Computed values

| Crystal | Space group | System | Method | Result | expt. |
|---|---|---|---|---|---|
| orthorhombic BeSiN2 | Pna21 | - | r2SCAN+rVV10 | calculated density 3.25 g/cm3; energy relative to the most stable decomposition products -150 meV atom⁻¹; cohesive energy of the solid 6.03 eV atom⁻¹ | density 3.24 g/cm³ (298 K, X-ray) |
| Be1 Bi18 C1 In4 Zr30 | No. 157 | - | r2SCAN meta-GGA | calculated density 9.49 g/cm3; cohesive energy of the solid 4.79 eV atom⁻¹; DOS at E$_{F}$ 0.39 per eV per atom | - |
| Ge2 Na2 O3 | No. 199 | - | r2SCAN meta-GGA | calculated density 3.91 g/cm3; energy relative to the most stable decomposition products 119 meV atom⁻¹; cohesive energy of the solid 4.18 eV atom⁻¹ | - |
| Bi2 Na1 Ti2 W4 | No. 139 | - | r2SCAN meta-GGA | calculated density 11.98 g/cm3; cohesive energy of the solid 5.30 eV atom⁻¹; DOS at E$_{F}$ 0.48 per eV per atom | - |
| stannite Cu2CdSnSe4 | I-42m | - | r2SCAN+rVV10 | calculated density 5.78 g/cm3; energy relative to the most stable decomposition products 9 meV atom⁻¹; cohesive energy of the solid 3.40 eV atom⁻¹; DOS at E$_{F}$ 0.00 per eV per atom | density 5.75 g/cm³ (tetragonal) |
| Ba2 Co1 O6 Ru1 | No. 194 | - | r2SCAN meta-GGA | calculated density 6.62 g/cm3; energy relative to the most stable decomposition products 51 meV atom⁻¹; cohesive energy of the solid 5.26 eV atom⁻¹ | - |
| Cu3 Li2 Ti4 | No. 139 | - | r2SCAN+rVV10 | calculated density 4.81 g/cm3; energy relative to the most stable decomposition products 56 meV atom⁻¹; cohesive energy of the solid 3.97 eV atom⁻¹; DOS at E$_{F}$ 0.45 per eV per atom | - |
| In1 N2 Zr1 | No. 166 | spin-unpolarized | r2SCAN meta-GGA | calculated density 6.30 g/cm3; cohesive energy of the solid 5.18 eV atom⁻¹; DOS at E$_{F}$ 0.506 per eV per atom | - |
| Ca2 Li4 Mg1 N6 Si2 | No. 12 | - | r2SCAN meta-GGA | calculated density 2.82 g/cm3; energy relative to the most stable decomposition products -12 meV atom⁻¹; cohesive energy of the solid 4.49 eV atom⁻¹ | - |
| Pd2Bi | P63/mmc | - | r2SCAN+rVV10 | calculated density 12.70 g/cm3; energy relative to the most stable decomposition products 61 meV atom⁻¹; cohesive energy of the solid 4.03 eV atom⁻¹; DOS at E$_{F}$ 0.45 per eV per atom | - |
| CsKIn2Sb2Te2 | P-1 | - | r2SCAN+rVV10 | calculated density 4.80 g/cm3; energy relative to the most stable decomposition products 44 meV atom⁻¹; cohesive energy of the solid 2.86 eV atom⁻¹ | - |
| Al2 As2 Cs1 Ir4 | No. 123 | - | r2SCAN meta-GGA | calculated density 10.53 g/cm3; energy relative to the most stable decomposition products 124 meV atom⁻¹; cohesive energy of the solid 5.32 eV atom⁻¹; DOS at E$_{F}$ 0.43 per eV per atom | - |